Substitutional germanium on the niobium site (Ge_Nb) in cubic perovskite NbBaO3 (Pm-3m, #221) (25% Ge doping) was studied in HSE12s, where its near-Fermi-level density of states (DOS, window half-width ≈ 0.4 eV) equals 0.268 states/eV per atom.
The (110) surface of CaAg2TeSe4 (Imma) (11.3 Å film) was studied in HSE06, where its ionization potential (IP) equals 5.03 eV.
A neutral Ca interstitial in CaMgCu2P2 (P-3m1) (24-atom cell, from the pure elements) was studied in r²SCAN+rVV10, where its defect formation enthalpy ΔHf equals 2.43 eV.
Co2Sr6C6P5N (Pm, #6) was studied in r2SCAN, where its formation energy referenced to the P63/m phases of Sr3CoC3N3 and Sr3CoC3P3 equals 8.500 meV atom⁻¹.
A neutral missing selenium atom (V_Se) (site 3 of 6) in Ga8TeSe6S (P3m1, #156) (48 atoms per supercell, pure elements as reference) was studied in r²SCAN+D3(BJ), where its defect formation enthalpy ΔHf equals 3.34 eV.
Within HSE06, NiMoTi2 (P4/mmm, #123) is found to have a near-Fermi-level density of states (DOS, window half-width ≈ 0.2 eV) of 0.649 states/eV per atom.
Within PET-MAD-S 1.6 (machine-learned potential), Ti6CuTe2 (P-62m) is found to have a bulk modulus B of 122 GPa.
Substitutional manganese on the iron site (Mn_Fe) in Ruddlesden-Popper Fe2Sr3O6 (I4/mmm, #139) (substituted fraction x = 1/8) was studied in PBEsol+DMFT (remark: not the ground state), where its largest local d moment surviving at long times in the paramagnet equals 4.636 μ_B and its largest equal-time local magnetic moment of any d shell equals 4.671 μ_B.